Computed values

When structurally amorphous Ta36Al54N10 (rapidly cooled from the liquid state) is calculated with PBEsol (remark: a learned potential made the glass), the shortest N–N nearest-neighbor distance is 2.65 Å, the N–Ta distance of closest approach is 1.95 Å, the N–Al distance of closest approach is 1.86 Å, the shortest Ta–Ta nearest-neighbor distance is 2.61 Å, the Ta–Al distance of closest approach is 2.58 Å and the shortest Al–Al nearest-neighbor distance is 2.45 Å.
We ran PBEsol on a random distribution of nitrogen vacancies in TiN [Fm-3m] (defect-to-lattice-site ratio 5.8:100, corresponding to 12% of the nitrogen positions) and found that its minimum N–N nearest-neighbor distance is 2.94 Å, its closest N···Ti contact is 2.00 Å and its minimum Ti–Ti nearest-neighbor distance is 2.82 Å.
When randomly distributed substitutional N on C sites in TiC [Fm-3m] (defect-to-lattice-site ratio 12.0:100, corresponding to 24% of the carbon positions) is calculated with PBEsol, the minimum N–N nearest-neighbor distance is 2.96 Å, the closest N···C contact is 2.98 Å, the closest N···Ti contact is 2.10 Å, the minimum C–C nearest-neighbor distance is 2.99 Å, the closest C···Ti contact is 2.09 Å and the minimum Ti–Ti nearest-neighbor distance is 3.00 Å.
We ran PBEsol on structurally amorphous ZrN (rapidly cooled from the liquid state) (remark: a learned potential made the glass) and found that its shortest N–N nearest-neighbor distance is 2.52 Å, its N–Zr distance of closest approach is 1.99 Å and its shortest Zr–Zr nearest-neighbor distance is 2.75 Å.
We ran PBEsol on N atoms randomly occupying interstitial sites in TiSi2 [Fddd] (concentration of 2.9 per 100 host sites) and found that its minimum N–N nearest-neighbor distance is 2.69 Å, its closest N···Ti contact is 1.88 Å, its closest N···Si contact is 1.72 Å, its minimum Ti–Ti nearest-neighbor distance is 3.04 Å, its closest Ti···Si contact is 2.44 Å and its minimum Si–Si nearest-neighbor distance is 2.35 Å.
When a random distribution of nitrogen vacancies in Ta2N [P-3m1] (defect-to-lattice-site ratio 6.1:100, corresponding to 18% of the nitrogen positions) is calculated with PBEsol (remark: a cell changed shape, which a film might not allow), the minimum N–N nearest-neighbor distance is 2.96 Å, the closest N···Ta contact is 2.07 Å and the minimum Ta–Ta nearest-neighbor distance is 2.77 Å.
When N atoms randomly occupying interstitial sites in Ta [Im-3m] (concentration of 3.0 per 100 host sites) is calculated with PBEsol, the minimum N–N nearest-neighbor distance is 3.81 Å, the closest N···Ta contact is 2.01 Å and the minimum Ta–Ta nearest-neighbor distance is 2.64 Å.
We ran PBEsol on structurally amorphous W60N15O25 (rapidly cooled from the liquid state) (remark: its elements have begun to separate, so it may depend on the cell's size; a learned potential made the glass) and found that its shortest N–N nearest-neighbor distance is 2.47 Å, its N–O distance of closest approach is 2.41 Å, its N–W distance of closest approach is 1.87 Å, its shortest O–O nearest-neighbor distance is 2.26 Å, its O–W distance of closest approach is 1.77 Å and its shortest W–W nearest-neighbor distance is 2.49 Å.
When structurally amorphous Ta54C36N10 (rapidly cooled from the liquid state) is calculated with PBEsol (remark: some light atoms bonded to each other; one sample is partly crystalline; a learned potential made the glass), the shortest N–N nearest-neighbor distance is 2.52 Å, the N–C distance of closest approach is 2.47 Å, the N–Ta distance of closest approach is 1.96 Å, the shortest C–C nearest-neighbor distance is 1.39 Å, the C–Ta distance of closest approach is 2.00 Å and the shortest Ta–Ta nearest-neighbor distance is 2.62 Å.
We ran PBEsol on a random distribution of nitrogen vacancies in W2N [I41/amd] (defect-to-lattice-site ratio 6.2:100, corresponding to 19% of the nitrogen positions) and found that its minimum N–N nearest-neighbor distance is 2.76 Å, its closest N···W contact is 2.06 Å and its minimum W–W nearest-neighbor distance is 2.63 Å.
When N atoms randomly occupying interstitial sites in MoSi2 [I4/mmm] (concentration of 5.8 per 100 host sites) is calculated with PBEsol, the minimum N–N nearest-neighbor distance is 2.46 Å, the closest N···Mo contact is 2.00 Å, the closest N···Si contact is 1.69 Å, the minimum Mo–Mo nearest-neighbor distance is 2.91 Å, the closest Mo···Si contact is 2.32 Å and the minimum Si–Si nearest-neighbor distance is 2.39 Å.